Computed values

Calculations on an O atom (bonded to 2 In and 2 Zn; 2.61 Å from the defect) at an O vacancy holding two H (charge +2; as one H on metal and a hydroxyl; the missing O was bonded to 3 In and 1 Zn; nearest metals In at 2.1 Å, In at 2.1 Å, Zn at 2.5 Å, In at 2.6 Å and Zn at 3.2 Å) in amorphous multicomponent oxide with In, Ga and Zn cations in a mole ratio of 2:1:3 with r2SCAN meta-GGA (remark: such values missed their lab check; a learned potential made the glass) yield an electric quadrupole coupling constant C_Q of the O-17 nucleus of -3.13 MHz and an asymmetry parameter of the nuclear quadrupole interaction of 0.83.
Calculations on an O atom (bonded to 1 In, 1 Ga and 2 Zn at 1.87 to 2.37 Å) in amorphous InGaZnO₄ quenched at 3 K/ps (defect-free quenched configuration #6) with HSE06 on r2SCAN geometries (remark: such values missed their lab check; a learned potential made the glass) yield an electric quadrupole coupling constant C_Q of the O-17 nucleus of 3.00 MHz.
With LAK on r2SCAN geometries, we obtain for an O atom (bonded to 1 Ga and 3 Zn; 3.37 Å from the defect) at interstitial H (charge -1; as a hydroxyl; nearest metals Zn at 2.4 Å, Ga at 2.4 Å, Zn at 2.5 Å, Zn at 2.6 Å and Ga at 2.6 Å) in amorphous multicomponent oxide with In, Ga and Zn cations in a mole ratio of 1:3:6 (remark: such values missed their lab check; a learned potential made the glass; metals trap two of the electrons, and in HSE06 such forms are almost never as stable as charge +1; includes a lasting rearrangement of the glass) an electric quadrupole coupling constant C_Q of the O-17 nucleus of 2.64 MHz.
With HSE06 on r2SCAN geometries, we obtain for an O atom (bonded to 1 Ga and 2 Zn at 1.81 to 1.99 Å) in amorphous Ga-Zn oxide (Ga:Zn = 1:5) (defect-free, quenched sample 6) (remark: such values missed their lab check; a learned potential made the glass) an electric quadrupole coupling constant C_Q of the O-17 nucleus of 5.46 MHz.
With HSE06 on r2SCAN geometries, we obtain for an O atom (bonded to 2 In, 1 Ga and 1 Zn at 1.99 to 2.23 Å) in amorphous multicomponent oxide with In, Ga and Zn cations in a mole ratio of 1:2:1 (defect-free quenched configuration #5) (remark: such values missed their lab check; a learned potential made the glass) an electric quadrupole coupling constant C_Q of the O-17 nucleus of 5.20 MHz.
With HSE06 on r2SCAN geometries, we obtain for an O atom (bonded to 3 In; to 4 In without the defect; 1.86 Å from the defect) at interstitial H (charge +1; as a hydroxyl; nearest metals In at 2.4 Å, In at 2.6 Å, In at 2.7 Å, In at 2.9 Å and In at 3.0 Å) in amorphous In2O3 (remark: such values missed their lab check; a learned potential made the glass; the sign means little, as η is near 1) an electric quadrupole coupling constant C_Q of the O-17 nucleus of 4.66 MHz.
With HSE06 on r2SCAN geometries, we obtain for an O atom (bonded to 4 In at 2.18 to 2.31 Å) in amorphous multicomponent oxide with In, Ga and Zn cations in a mole ratio of 10:1:1 (defect-free quenched configuration #5) (remark: such values missed their lab check; a learned potential made the glass) an electric quadrupole coupling constant C_Q of the O-17 nucleus of 3.24 MHz.
Calculations on an O atom (bonded to 3 Ga; 3.58 Å from the defect) at interstitial H (charge -1; as a hydroxyl; nearest metals Ga at 2.5 Å, Zn at 2.7 Å, In at 2.7 Å, Ga at 3.0 Å and In at 3.0 Å) in amorphous In-Ga-Zn oxide (In:Ga:Zn = 1:4:1) with HSE06 on r2SCAN geometries (remark: such values missed their lab check; a learned potential made the glass; it may ionize in a larger cell; metals trap two of the electrons, and in HSE06 such forms are almost never as stable as charge +1; includes a lasting rearrangement of the glass) yield an electric quadrupole coupling constant C_Q of the O-17 nucleus of 5.98 MHz.
Calculations on an O atom (bonded to 3 In and 1 Ga; 2.77 Å from the defect) at an O vacancy holding one H (charge -1; as H on metal; the missing O was bonded to 1 In and 2 Ga; nearest metals Ga at 1.8 Å, Ga at 2.0 Å, In at 2.4 Å, Ga at 2.8 Å and In at 3.1 Å) in a-InGaO (In:Ga = 2:1) with HSE06 on r2SCAN geometries (remark: such values missed their lab check; a learned potential made the glass; it may ionize in a larger cell; metals trap two of the electrons, and in HSE06 such forms are almost never as stable as charge +1) yield an electric quadrupole coupling constant C_Q of the O-17 nucleus of 2.75 MHz.
Calculations on an O atom (bonded to 3 In; 3.56 Å from the defect) at interstitial H (charge -1; as H on metal; nearest metals Ga at 1.6 Å, In at 2.4 Å, In at 3.1 Å, In at 3.3 Å and Ga at 3.6 Å) in a-InGaO (In:Ga = 3:1) with HSE06 on r2SCAN geometries (remark: such values missed their lab check; a learned potential made the glass; usually not the lowest form at this charge; includes a lasting rearrangement of the glass) yield an electric quadrupole coupling constant C_Q of the O-17 nucleus of 5.56 MHz.
With HSE06 on r2SCAN geometries, we obtain for an O atom (bonded to 3 Ga; 3.57 Å from the defect) at interstitial H (charge -1; as H on metal; nearest metals Ga at 1.7 Å, Ga at 1.8 Å, Ga at 2.6 Å, Ga at 2.9 Å and Ga at 3.2 Å) in amorphous Ga₂O₃ (remark: such values missed their lab check; a learned potential made the glass; usually not the lowest form at this charge) an electric quadrupole coupling constant C_Q of the O-17 nucleus of 4.97 MHz.
Calculations on an O atom (bonded to 3 Ga; 2.80 Å from the defect) at interstitial H (charge -1; as H on metal; nearest metals Ga at 1.5 Å, Ga at 2.7 Å, Ga at 2.9 Å, In at 3.2 Å and Ga at 3.3 Å) in a-InGaO (In:Ga = 1:5) with HSE06 on r2SCAN geometries (remark: such values missed their lab check; a learned potential made the glass; usually not the lowest form at this charge; includes a lasting rearrangement of the glass) yield an electric quadrupole coupling constant C_Q of the O-17 nucleus of 6.29 MHz.
With LAK on r2SCAN geometries, we obtain for an O atom (bonded to 3 In; 3.23 Å from the defect) at interstitial H (charge +1; as a hydroxyl; nearest metals Ga at 2.4 Å, Zn at 2.7 Å, In at 2.7 Å, Ga at 2.8 Å and In at 3.2 Å) in amorphous multicomponent oxide with In, Ga and Zn cations in a mole ratio of 3:2:1 (remark: such values missed their lab check; a learned potential made the glass) an electric quadrupole coupling constant C_Q of the O-17 nucleus of 3.92 MHz.
Calculations on an O atom (bonded to 2 Ga and 1 Zn at 1.83 to 1.98 Å) in a-GaZnO (Ga:Zn = 2:1) (defect-free quenched configuration #3) with r2SCAN meta-GGA (remark: such values missed their lab check; a learned potential made the glass) yield an electric quadrupole coupling constant C_Q of the O-17 nucleus of 5.86 MHz and an asymmetry parameter of the nuclear quadrupole interaction of 0.35.
With LAK on r2SCAN geometries, we obtain for an O atom (bonded to 1 In, 1 Ga and 1 Zn; 2.78 Å from the defect) at an O vacancy holding one H (charge +1; as H on metal; the missing O was bonded to 1 In and 2 Ga; nearest metals Ga at 1.8 Å, In at 1.9 Å, Ga at 2.8 Å, Ga at 3.3 Å and Ga at 3.4 Å) in amorphous multicomponent oxide with In, Ga and Zn cations in a mole ratio of 2:3:1 (remark: such values missed their lab check; a learned potential made the glass) an electric quadrupole coupling constant C_Q of the O-17 nucleus of 5.17 MHz.
Calculations on an O atom (bonded to 3 In; 3.37 Å from the defect) at interstitial H (charge -1; as a hydroxyl; nearest metals Zn at 2.4 Å, In at 2.6 Å, In at 2.6 Å, In at 2.7 Å and In at 2.9 Å) in a-InZnO (In:Zn = 5:1) with HSE06 on r2SCAN geometries (remark: such values missed their lab check; a learned potential made the glass; metals trap two of the electrons, and in HSE06 such forms are almost never as stable as charge +1; includes a lasting rearrangement of the glass) yield an electric quadrupole coupling constant C_Q of the O-17 nucleus of 3.78 MHz.
Calculations on an O atom (bonded to 3 In and 1 Zn; 2.51 Å from the defect) at an O vacancy holding one H (charge +1; as H on metal; the missing O was bonded to 3 In and 1 Zn; nearest metals Zn at 1.9 Å, In at 2.1 Å, In at 2.2 Å, In at 2.8 Å and Zn at 3.0 Å) in amorphous multicomponent oxide with In, Ga and Zn cations in a mole ratio of 5:1:3 with HSE06 on r2SCAN geometries (remark: such values missed their lab check; a learned potential made the glass) yield an electric quadrupole coupling constant C_Q of the O-17 nucleus of -2.67 MHz.
With HSE06 on r2SCAN geometries, we obtain for an O atom (bonded to 2 Ga and 1 Zn; 2.89 Å from the defect) at interstitial H (charge -1; as H on metal; nearest metals Ga at 1.6 Å, Ga at 2.5 Å, Zn at 2.7 Å, Ga at 2.8 Å and Zn at 3.0 Å) in a-GaZnO (Ga:Zn = 1:1) (remark: such values missed their lab check; a learned potential made the glass; usually not the lowest form at this charge; includes a lasting rearrangement of the glass) an electric quadrupole coupling constant C_Q of the O-17 nucleus of 5.49 MHz.
With LAK on r2SCAN geometries, we obtain for an O atom (neighbours Zn at 1.88 Å (which has 4 O), In at 2.03 Å (5 O), In at 2.16 Å (5 O); 3.18 Å from the defect) at an O vacancy with one H 3.4 Å away (charge -1; as H on metal; the missing O was bonded to 3 In and 1 Zn; the metals nearest to the vacant site are Zn at 1.6 Å, In at 1.9 Å, In at 1.9 Å, In at 2.8 Å and In at 3.4 Å) in a-InZnO (In:Zn = 1:1) (remark: such values missed their lab check; a learned potential made the glass; it may ionize in a larger cell; metals trap two of the electrons, and in HSE06 such forms are almost never as stable as charge +1) an electric quadrupole coupling constant C_Q of the O-17 nucleus of 4.41 MHz and an asymmetry parameter of the nuclear quadrupole interaction of 0.42.
Calculations on an O atom (of a hydroxyl; neighbours In at 2.09 Å (which has 6 O), In at 2.23 Å (5 O); H at 0.980 Å; 0.98 Å from the defect) at interstitial H (charge -1; as a hydroxyl; nearest metals Ga at 2.4 Å, In at 2.5 Å, In at 2.6 Å, Ga at 2.6 Å and Ga at 2.8 Å) in a-InGaO (In:Ga = 1:1) with LAK on r2SCAN geometries (remark: such values missed their lab check; a learned potential made the glass; it may ionize in a larger cell; metals trap two of the electrons, and in HSE06 such forms are almost never as stable as charge +1; includes a lasting rearrangement of the glass; the sign means little, as η is near 1) yield an electric quadrupole coupling constant C_Q of the O-17 nucleus of -4.83 MHz and an asymmetry parameter of the nuclear quadrupole interaction of 0.90.
Calculations on an O atom (bonded to 3 Ga; 2.68 Å from the defect) at an O vacancy with one H 3.9 Å away (charge +1; as H on metal; the missing O was bonded to 3 Ga; the metals nearest to the vacant site are Ga at 1.8 Å, Ga at 2.1 Å, Ga at 2.4 Å, Ga at 2.9 Å and Ga at 3.2 Å) in a-GaZnO (Ga:Zn = 5:1) with LAK on r2SCAN geometries (remark: such values missed their lab check; a learned potential made the glass) yield an electric quadrupole coupling constant C_Q of the O-17 nucleus of 5.06 MHz.
Calculations on an O atom (bonded to 1 In and 2 Zn; 3.96 Å from the defect) at interstitial H (charge -1; as a hydroxyl; nearest metals Zn at 2.4 Å, In at 2.5 Å, Zn at 2.7 Å, In at 2.9 Å and In at 3.0 Å) in amorphous In-Ga-Zn oxide (In:Ga:Zn = 2:1:2) with HSE06 on r2SCAN geometries (remark: such values missed their lab check; a learned potential made the glass; it may ionize in a larger cell; metals trap two of the electrons, and in HSE06 such forms are almost never as stable as charge +1) yield an electric quadrupole coupling constant C_Q of the O-17 nucleus of 5.40 MHz.
With r2SCAN meta-GGA, we obtain for an O atom (bonded to 1 In, 1 Ga and 2 Zn; 2.67 Å from the defect) at interstitial H (charge -1; as H on metal; nearest metals In at 1.8 Å, Zn at 2.0 Å, Ga at 2.7 Å, In at 2.8 Å and Zn at 2.9 Å) in amorphous multicomponent oxide with In, Ga and Zn cations in a mole ratio of 3:1:2 (remark: such values missed their lab check; a learned potential made the glass; usually not the lowest form at this charge; includes a lasting rearrangement of the glass) an electric quadrupole coupling constant C_Q of the O-17 nucleus of 2.01 MHz and an asymmetry parameter of the nuclear quadrupole interaction of 0.67.
With LAK on r2SCAN geometries, we obtain for an O atom (bonded to 1 In, 1 Ga and 1 Zn; 3.16 Å from the defect) at an O vacancy holding one H (charge -1; as H on metal; the missing O was bonded to 2 In, 1 Ga and 1 Zn; nearest metals In at 1.7 Å, Ga at 1.8 Å, Zn at 2.3 Å, In at 2.5 Å and Zn at 3.8 Å) in amorphous In-Ga-Zn oxide (In:Ga:Zn = 4:1:1) (remark: such values missed their lab check; a learned potential made the glass; metals trap two of the electrons, and in HSE06 such forms are almost never as stable as charge +1) an electric quadrupole coupling constant C_Q of the O-17 nucleus of 5.31 MHz.
Calculations on an O atom (bonded to 2 In and 1 Zn; 3.52 Å from the defect) at an O vacancy with one H 3.9 Å away (charge -1; as H on metal; the missing O was bonded to 2 In and 1 Zn; the metals nearest to the vacant site are Ga at 1.1 Å, Zn at 1.8 Å, Zn at 2.0 Å, In at 3.3 Å and Zn at 3.4 Å) in amorphous In-Ga-Zn oxide (In:Ga:Zn = 3:1:1) with LAK on r2SCAN geometries (remark: such values missed their lab check; a learned potential made the glass; it may ionize in a larger cell; metals trap two of the electrons, and in HSE06 such forms are almost never as stable as charge +1) yield an electric quadrupole coupling constant C_Q of the O-17 nucleus of 4.08 MHz.
With HSE06 on r2SCAN geometries, we obtain for an O atom (bonded to 1 Ga and 2 Zn; 2.86 Å from the defect) at an O vacancy holding one H (charge +1; as H on metal; the missing O was bonded to 1 Ga and 3 Zn; nearest metals Zn at 1.8 Å, Zn at 1.9 Å, Zn at 2.8 Å, Ga at 3.0 Å and Zn at 3.2 Å) in a-GaZnO (Ga:Zn = 1:2) (remark: such values missed their lab check; a learned potential made the glass; includes a lasting rearrangement of the glass) an electric quadrupole coupling constant C_Q of the O-17 nucleus of 5.39 MHz.
Calculations on an O atom (bonded to 3 In and 1 Zn at 1.98 to 2.19 Å) in a-InZnO (In:Zn = 2:1) (defect-free quenched configuration #6) with HSE06 on r2SCAN geometries (remark: such values missed their lab check; a learned potential made the glass) yield an electric quadrupole coupling constant C_Q of the O-17 nucleus of 3.83 MHz.
Calculations on an O atom (bonded to 2 In and 2 Zn; 3.47 Å from the defect) at an O vacancy (charge 0; the missing O was bonded to 2 In and 2 Zn; nearest metals Zn at 1.8 Å, In at 1.9 Å, Zn at 2.1 Å, In at 2.4 Å and Ga at 3.4 Å) in amorphous multicomponent oxide with In, Ga and Zn cations in a mole ratio of 4:2:3 with HSE06 on r2SCAN geometries (remark: such values missed their lab check; a learned potential made the glass) yield an electric quadrupole coupling constant C_Q of the O-17 nucleus of 2.74 MHz.
With r2SCAN meta-GGA, we obtain for an O atom (bonded to 3 In at 2.01 to 2.18 Å) in amorphous multicomponent oxide with In, Ga and Zn cations in a mole ratio of 2:1:1 (defect-free quenched configuration #8) (remark: such values missed their lab check; a learned potential made the glass) an electric quadrupole coupling constant C_Q of the O-17 nucleus of 4.30 MHz and an asymmetry parameter of the nuclear quadrupole interaction of 0.58.
With HSE06 on r2SCAN geometries, we obtain for an O atom (bonded to 2 In and 1 Zn; 3.35 Å from the defect) at an O vacancy holding one H (charge -1; as H on metal; the missing O was bonded to 1 In, 1 Ga and 2 Zn; nearest metals Ga at 1.5 Å, Zn at 1.9 Å, In at 2.0 Å, Zn at 2.7 Å and Zn at 2.8 Å) in amorphous multicomponent oxide with In, Ga and Zn cations in a mole ratio of 5:1:6 (remark: such values missed their lab check; a learned potential made the glass; it may ionize in a larger cell; metals trap two of the electrons, and in HSE06 such forms are almost never as stable as charge +1) an electric quadrupole coupling constant C_Q of the O-17 nucleus of 4.83 MHz.
With HSE06 on r2SCAN geometries, we obtain for an O atom (bonded to 1 In, 1 Ga and 2 Zn; 3.85 Å from the defect) at interstitial H (charge -1; as H on metal; nearest metals Ga at 1.8 Å, Zn at 1.8 Å, Zn at 2.8 Å, In at 2.9 Å and Ga at 3.1 Å) in amorphous multicomponent oxide with In, Ga and Zn cations in a mole ratio of 1:3:2 (remark: such values missed their lab check; a learned potential made the glass; usually not the lowest form at this charge) an electric quadrupole coupling constant C_Q of the O-17 nucleus of 3.77 MHz.
With HSE06 on r2SCAN geometries, we obtain for an O atom (bonded to 3 In and 1 Zn at 2.05 to 2.28 Å) in a-InZnO (In:Zn = 1:2) (defect-free quenched configuration #6) (remark: such values missed their lab check; a learned potential made the glass) an electric quadrupole coupling constant C_Q of the O-17 nucleus of -2.91 MHz.